DFT results

Calculations on a neutral Li_i center in Cu2O3Sr (No. 65) (36-atom simulation cell) with DFT-r2SCAN yield a maximum host-atom displacement of 0.153 Å. Calculations on a (101) film of BaCu2As2 (about 8 Å thick (on the ordered crystal's own axes)) with DFT (LDA) yield a work function Φ of 4.59 eV. With DFT-PBEsol, we obtain for the (11-20) surface of layered lithium cobalt dioxide (No. 166) (4.2 Å thick film) a mean nearest-neighbor separation of 1.866 Å, a geometric slab thickness excluding atomic radii of 2.787 Å and a separation of the closest pair of atoms of 1.792 Å. With DFT-PBE, we obtain for the (11-20) surface of ordered Ta0.5Nb0.5N (No. 187) (4.4 Å thick film) a work function Φ of 4.06 eV. With DFT-PBEsol, we obtain for ZrVF6 (I4/mmm) a maximum atom-resolved spin moment of 2.069 μB. With DFT (LDA), we obtain for a sheet of TiPtSTe3 (Pm) (1 layer) (remark: doubtful: it includes the strain energy of another functional's geometry) an E_f of -0.60 eV atom⁻¹. Calculations on the (11-20) surface of lithium aluminum disulfide (No. 156) (9.4 Å thick film) with HSE03 yield an ionization potential of 6.55 eV. With PBE+D3(BJ), we obtain for a sheet of ReVS3Te (Pmn21) (1 layer) a CBM effective mass of 0.57 m0.